Calculated properties

ZnAl4P4S [R3m] was studied in r2SCAN, where its hole conductivity effective mass (directional harmonic mean) equals 0.468 mₑ.
CaZnO2 [Pmmn] was studied in rigid-ion Morse (force field), where its cell volume per atom equals 11.4 Å³ per atom.
wolframite InNbO4 (+1.5% [010] uniaxial strain, lateral dimensions fixed) was studied in PBEsol, where its strong-absorption onset (α = 10 μm⁻¹) equals 3.663 eV, its reflectivity at 589 nm equals 18.48 %, its refractive index at 589 nm equals 2.508, its absorption index k at 589 nm equals 0.000, its refractive index at 193 nm equals 1.780 and its absorption index k at 193 nm equals 1.265.
Within HSE06, Li2Al2SiS6 [Cc] (cell parameters taken from Li2Ga2SiS6) is found to have a CBM effective mass of 0.42 mₑ.
Within MACE-MPA-0 (machine-learned potential), Ga4Al2AsSb5 [C2] (-0.5% biaxial strain parallel to (001)) is found to have an energy difference ΔE with respect to the unstrained lattice of 0.390 meV atom⁻¹ and an average in-plane stress (tensile positive) of -0.437 GPa.
Within vdW-DF3-opt2, Mg2Pt5P2 [P4/mmm] is found to have a calculated band gap Eg of 0.00 eV.
CaGe4O9 [C2] was studied in r2SCAN, where its smallest first-neighbour distance of oxygen equals 1.744 Å and its maximum first-shell O–neighbour separation r_max equals 1.919 Å.
Within SevenNet-0 (machine-learned potential), ordered Fe3Ga0.5In0.5 [P4/mmm] is found to have a lowest ω_opt(Γ) (< 0 if imaginary) of 33.17 cm⁻¹.
SrB6 [Pm-3m] (under uniaxial strain of -0.75% in the [110] direction) was studied in PET-OMat-S (machine-learned potential), where its energy difference ΔE with respect to the unstrained lattice equals 0.413 meV atom⁻¹ and its uniaxial tensile stress (negative in compression) equals -1.700 GPa.
Sr2AgZn2Sb3 [P63/mmc] (at 0.5 GPa) was studied in B3LYP (remark: doubtful), where its calculated direct gap Eg,dir equals 0.217 eV.
TaAlN [P4/nmm] was studied in HSE06, where its density of states N(E) averaged over approximately EF ± 0.2 eV equals 0.278 states/eV per atom.
Within r2SCAN+SOC, Pt4CoAl5 [P4/mmm] is found to have a density of states N(E) averaged over approximately EF ± 0.2 eV of 0.310 states/eV per atom, a maximum local spin moment of 1.084 Bohr magnetons and a largest single-atom μ_orb (magnitude) of 0.022 Bohr magnetons.
Within PBEsol, LiVOsSn [F-43m] (on the lattice of LiNbOsSn) is found to have an average nearest-neighbor distance of 2.725 Å and a ⟨dNN⟩ (V site, 8-fold coordination) of 2.725 Å.
Within r2SCAN, VHg [Pm-3m] (remark: not the ground state; doubtful) is found to have a cell volume per atom of 18.3 Å³ per atom.
Ti3Ni3Si2Ge [P-6] (cell parameters taken from Ti3Pd3Si2Ge) was studied in LDA, where its density of states N(E) averaged over approximately EF ± 0.2 eV equals 0.715 states/eV per atom.
La2VAlO6 [P4/mmm] was studied in MACE-MPA-0 (machine-learned potential) (remark: without LO-TO splitting), where its highest optical phonon frequency at Γ equals 684 cm⁻¹.
Within r2SCAN+D3(BJ), Ti2Cu3 [P4/nmm] (+3.6% biaxial strain parallel to (001)) is found to have a density of states N(E) averaged over approximately EF ± 0.2 eV of 0.349 states/eV per atom, a spin polarisation in the vicinity of the Fermi level of -6.84 %, a maximum local spin moment of 0.305 Bohr magnetons, an energy difference ΔE with respect to the unstrained lattice of 25.32 meV atom⁻¹ and an average in-plane stress (tensile positive) of 8.283 GPa.
Within N12, ordered BeSn0.5Ge0.5P0.5As1.5 [P1] (remark: doubtful) is found to have a CBM effective mass of 0.22 mₑ.
Within AM05, Nb2TaV2Al [C2/m] is found to have a density of states N(E) averaged over approximately EF ± 0.2 eV of 0.978 states/eV per atom.
VTa3C3Si [R3m] was studied in HSE06, where its density of states N(E) averaged over approximately EF ± 0.2 eV equals 0.419 states/eV per atom.
Ti2CdCl4 [C2/m] was studied in PBEsol, where its formation enthalpy equals -1.28 eV atom⁻¹.
Co5O8 [F-43m] was studied in r2SCAN, where its cell volume per atom equals 9.7 Å³ per atom.
HfSnPtS6 [P-31m] was studied in HSE06, where its calculated band gap Eg equals 2.27 eV.
Within HSE06, ZrRhGa [P63/mmc] is found to have a density of states N(E) averaged over approximately EF ± 0.2 eV of 0.451 states/eV per atom and an energy relative to the P-62m phase of 94.12 meV atom⁻¹.